When Ag₄Sr₂SbAs₃ in #115 is calculated with r2SCAN, the universal anisotropy index is 1.4. When the zirconium copper silicide Zr₄CuSi in #124 is calculated with r2SCAN, the universal anisotropy index is 0.40. When HfTi2CuN in P4/mmm is calculated with r2SCAN, the universal anisotropy index is 0.27. We ran r2SCAN on the rhodium titanium ruthenium selenide RhTiRuSe₄ in #8 and found that its universal anisotropy index is 0.43. When the titanium nickel silicide TiNi₂Si₂ in #139 is calculated with r2SCAN, the universal anisotropy index is 0.44. We ran r2SCAN on intermetallic PdPt₄Ag in #123 and found that its universal anisotropy index is 1.0. We ran r2SCAN on intermetallic Ba₅Ag₂Ga in #140 and found that its universal anisotropy index is 1.2. When the lanthanum rhodium tin antimonide LaRh₂SnSb in #129 is calculated with r2SCAN, the universal anisotropy index is 0.24. When Ti₅B₂Te in #140 is calculated with r2SCAN, the universal anisotropy index is 0.10. We ran r2SCAN on Ga₂Ca₆NF in #225 and found that its universal anisotropy index is 1.0. When intermetallic V₄CrFe in #123 is calculated with r2SCAN, the universal anisotropy index is 0.37. We ran r2SCAN on the vanadium aluminum antimonide V₆AlSb in #200 and found that its universal anisotropy index is 0.58. We ran r2SCAN+rVV10 on SnAg₂GeTe₄ in #42 and found that its universal anisotropy index is 1.9. We ran r2SCAN+U on FeSr₃Ge₂O₉ in #164 and found that its universal anisotropy index is 0.34. We ran r2SCAN on intermetallic LaMnGa₆ in #123 and found that its universal anisotropy index is 2.6. We ran r2SCAN on the strontium nickel iridium germanide Sr₂NiIr₃Ge₄ in #115 and found that its universal anisotropy index is 0.58. We ran r2SCAN on Cu2NiInS4 in I-42m and found that its universal anisotropy index is 1.3. When Ba₂AsTe₄ in #11 is calculated with r2SCAN+rVV10, the universal anisotropy index is 0.79. We ran r2SCAN on intermetallic CaAu₂In₃ in #26 and found that its universal anisotropy index is 0.68. When the manganese nickel rhodium germanide MnNiRhGe in #119 is calculated with r2SCAN, the universal anisotropy index is 2.5. When the scandium silver sulfide Sc₂AgS in #63 is calculated with r2SCAN, the universal anisotropy index is 1.1. We ran r2SCAN on Ba2Sr6Pt in Fm-3m and found that its universal anisotropy index is 1.1. We ran r2SCAN on the calcium tin oxide Ca₅Sn₃O in #140 and found that its universal anisotropy index is 0.12. When intermetallic Nb₄Cr₃Ru in #47 is calculated with r2SCAN, the universal anisotropy index is 1.3. We ran r2SCAN on the barium cobalt nitride BaCo₂N₂ in #140 and found that its universal anisotropy index is 8.0. We ran r2SCAN on Y5Sn2Ge2 in Cmce and found that its universal anisotropy index is 1.7. When the silver magnesium fluoride Ag₅Mg₃F₁₂ in #189 is calculated with r2SCAN, the universal anisotropy index is 0.30. When Cu₄Sr₂GeSb₃ in #115 is calculated with r2SCAN, the universal anisotropy index is 0.43. When intermetallic Ta₂Ru₃ in #139 is calculated with r2SCAN, the universal anisotropy index is 0.83. We ran r2SCAN on intermetallic Hf₂Co₃Ru in #166 and found that its universal anisotropy index is 0.93. We ran r2SCAN on the zirconium cobalt germanide Zr₄Co₄Ge₇ in #139 and found that its universal anisotropy index is 0.09. We ran r2SCAN on intermetallic Sc₃TiPd₄ in #139 and found that its universal anisotropy index is 0.53.